First-principles data

formula  space group  case  theory  remark  electron effective mass m* [m_0]
Sn$_4$S$_7$Se  Pm, No. 6  -  optB88-vdW  doubtful  0.36
CdPbSnS3  Pm  -  DFT-PBE  doubtful: the gap is so narrow that the bands may be inverted  0.19
Cd5HgS3Te2Se  Pm  -  revPBE+D3(BJ)  -  0.07
CdScInSe$_4$  P222, No. 16  -  DFT (LDA)  -  0.23
H4MnO2BrCl  Cm  -  DFT-r2SCAN  not the ground state; doubtful  1.99
Hf$_3$S$_5$Se  R3, No. 146  isolated sheet, 3 layers  r2SCAN+D3(BJ)  -  0.45
Ba$_2$Cl$_3$F  Pmc2$_1$, No. 26  -  DFT-PBEsol  -  0.81
HfZrTiGeO8  Pmmm  -  mBJ  -  0.56
Y$_2$TaNbO$_8$  C2, No. 5  -  DFT-PBE  -  3.21
BiSbTe$_3$  P2/m, No. 10  -  r2SCAN+D4  -  0.10
Pb$_2$SnS$_2$Se  P3m1, No. 156  -  DFT-PBE  doubtful: the gap is so narrow that the bands may be inverted  0.14
Mo$_2$SSe$_3$  Cm, No. 8  isolated sheet, 3 layers  DFT (LDA)  doubtful  0.69
Sr$_2$ZrPbO$_6$  Fm$\bar{3}$m, No. 225  -  DFT-PBEsol  -  0.38
Bi$_2$Br$_3$I$_3$  Cm, No. 8  -  DFT (LDA)  -  0.41
Sr$_3$CaAl$_6$O$_{13}$  R3m, No. 160  -  DFT-PBEsol  -  0.45
ScZnAlO4  R3m  -  DFT-PBEsol  -  0.40